Task: estimate the hybrid DFT (HSE06) result for a Si atom (bonded to 3 Si at 2.41 to 2.52 Å; 1.8 Å from the defect's centre; 8.4 Å into the Si from the interface) at a Si vacancy (charge -1; spin moment 1 μB; 7.6 Å into the Si from the interface) in a stack of SiO2 on Si(001), 1.5% biaxial tensile strain (remark: one small model of the interface).
Answer: q_Si (IAO, ground state) 0.06 e

Task: estimate the hybrid DFT (HSE06) result for a Si atom (bonded to 4 N at 1.74 to 1.91 Å; 4.1 Å from the defect's centre; 2.2 Å into the amorphous Si3N4 from the interface at the metal face (0001) of Al0.25Ga0.75N) at a Ga dangling bond (backed by three N) (charge +1; 1.1 Å into the Al0.25Ga0.75N from the interface at the metal face (0001) of Al0.25Ga0.75N) in a stack of Si3N4 on the polar faces of Al0.25Ga0.75N (remark: one small model of the interface).
Answer: q_Si (IAO, ground state) 1.42 e